Within LDA, Pca2₁ Hf$_{0.5}$Zr$_{0.5}$O$_2$ with 6.25% Ce on the cation sites (0% biaxially strained (001) film, disorder represented by a single Hf$_{15}$Zr$_{15}$Ce$_2$O$_{64}$ SQS, concerted polarization flip via Pbcm as the oxygens pass between cations from one side of their plane to the other) (remark: the same calculation in r2SCAN+rVV10 missed its lab check; real films switch at far lower fields) is found to have a forward-switching intrinsic E$_c$, from the steepest gradient of the energy–polarization path of 17.0 MV/cm and an E$_c$ (intrinsic, max. path slope, backward) of 16.6 MV/cm.
wurtzite Al$_{0.75}$Sc$_{0.25}$N doped with Ge (12.5% of cation sites), charge-compensated by cation vacancies (4.17% of cation sites) (unstressed, one Al$_{28}$Sc$_{12}$Ge$_6$N$_{48}$ SQS, uniform polarity inversion across the flat-layer hexagonal state) was studied in LDA (remark: the same calculation in r2SCAN+rVV10 missed its lab check; real films switch at far lower fields), where its forward-switching intrinsic E$_c$, from the steepest gradient of the energy–polarization path equals 15.2 MV/cm and its E$_c$ (intrinsic, max. path slope, backward) equals 16.0 MV/cm.